{"compound": "SiI3OCH(CH3)2* → CH3CH(CH3)O* + SiI3* on Si-terminated C54-TiSi2(111)", "method": "harmonic transition-state theory on optB88-vdW//rev-vdW-DF2", "remark": "the same calculation in rev-vdW-DF2 missed its lab check on barriers; only an estimate, as no saddle converged", "log10 of the forward rate constant in s⁻¹ (200 °C)": 6.8, "log10 of the forward rate constant in s⁻¹ (300 °C)": 7.8, "log10 of the forward rate constant in s⁻¹ (400 °C)": 8.5, "log10 of the backward rate constant in s⁻¹ (300 °C, per site at unit coverages)": 1.5, "log10 of the reaction probability per collision from the gas (300 °C)": -2.4}
{"compound": "homogeneous gas reaction HfCl4 + SiH2 → Hf(SiH2Cl)Cl3 (bond insertion)", "method": "PBE0-D3(BJ)//ωB97X-D3(BJ)", "remark": "the same calculation in ωB97M-V missed its lab check on transition metals' reaction enthalpies; the bond is only partly broken in the product", "reaction enthalpy at 298 K [kJ/mol]": -142.3}
{"compound": "single F atom inserted into amorphous Ti42Si8N50", "system": "in one cell, at the highest saddle of the easiest endless path, with nearby atoms Ti 2.01, Ti 2.03, Ti 2.07, N 2.30, Ti 2.49 Å away, without zero-point energy", "method": "r2SCAN", "remark": "not checked against measurements; for H in metallic glasses such barriers are mostly above the measured ones; a learned potential made the glass", "activation energy of permeation (per atom, from F2 gas) [eV]": -2.19}
{"compound": "monoclinic hafnium dioxide", "space_group": "No. 14", "system": "H_i–N_i, total magnetization (μB): 1 for q = +1, 0 for q = 0, metastable minimum for q = +1", "method": "r2SCAN", "remark": "one charge is never the lowest (negative U); such energies were too low in their lab check", "vertical emission energy if radiative (electron capture at charge +1) [eV]": 2.32}
{"compound": "elementary step Ta(NH2)Br* → Ta(NH)Br* + H* on the N-terminated (10-11) surface of ε-phase TaN", "method": "RPBE//rev-vdW-DF2", "remark": "this method puts whole depositions too far uphill", "reaction energy (each species adsorbed separately) [eV]": -0.99}
{"compound": "bare, step-free CsCl-type NiAl(210) surface with Ni as the terminating layer", "system": "(1×1) surface cell", "method": "PBEsol + Boltzmann transport", "remark": "the same calculation in r2SCAN missed its lab check on pure metals", "diffuseness 1 - p of electron scattering (share of drift momentum lost, 0 if specular)": 0.741, "added resistivity times thickness per surface of a thick film (averaged over current directions) [μΩ cm nm]": 9.65, "added resistivity times thickness per surface of a thick film (current along [001]) [μΩ cm nm]": 8.00, "added resistivity times thickness per surface of a thick film (current along [1-20]) [μΩ cm nm]": 11.31, "diffuseness 1 - p of electron scattering (share of drift momentum lost, 0 if specular) (before relaxation)": 0.741, "added resistivity times thickness per surface of a thick film (if it were fully diffuse) [μΩ cm nm]": 13.03}
{"compound": "amorphous multicomponent oxide with In, Ga and Zn cations in a mole ratio of 10:1:1", "system": "O atom (bonded to 4 In; 3.44 Å from the defect) at an O vacancy (charge 0; the missing O was bonded to 2 In and 1 Ga; nearest metals In at 1.7 Å, In at 1.8 Å, Ga at 2.2 Å, In at 3.6 Å and Zn at 3.8 Å)", "method": "LAK on r2SCAN geometries", "remark": "such values missed their lab check; a learned potential made the glass; it may ionize in a larger cell", "quadrupole coupling C_Q of ¹⁷O [MHz]": -2.86}
{"compound": "neutral V atom interacting with a neutral Cr atom in vacuum", "system": "state: lowest found, energy reference: free atoms", "method": "scalar-relativistic LDA", "remark": "not checked against measurements", "interaction energy (0.2 Å apart) [eV]": 10307.6, "interaction energy (0.25 Å apart) [eV]": 6358.4, "interaction energy (0.3 Å apart) [eV]": 4070.9, "interaction energy (0.35 Å apart) [eV]": 2720.3, "interaction energy (0.4 Å apart) [eV]": 1899.1, "interaction energy (0.45 Å apart) [eV]": 1379.6}